According to revTPSS, HfNbSi (Ima2, #46) has a cell volume per atom of 17 Å^3/atom.

According to r2SCAN+D3(BJ), Lu2PbI2 (R-3m) (-0.75% biaxial strain in the (0001) plane) has a cell volume per atom of 33 Å^3/atom.